DFT results

Calculations on BaBe<sub>2</sub>O<sub>4</sub>Zn [P-62c] with HSE06 yield a calculated bandgap energy of 4.4 eV.
With r2SCAN, we obtain for MgZn4Se5 [P3m1] a ρ of 4.82 g/cm³, an E<sub>compound</sub> − E<sub>competing</sub> phases of 14 meV/atom and an E<sub>coh</sub> of 2.99 eV per atom.
With r2SCAN+rVV10, we obtain for AgHg2GaS4 [I-42m] a ρ of 6.29 g/cm³, an E<sub>compound</sub> − E<sub>competing</sub> phases of 24 meV/atom and an E<sub>coh</sub> of 2.91 eV per atom.
With r2SCAN, we obtain for a neutral Te-site vacancy (V<sub>Te</sub>) in Cd<sub>2</sub>MgTe<sub>3</sub> [Cc] a change in net spin moment caused by a single vacancy of 0.00 μ_B.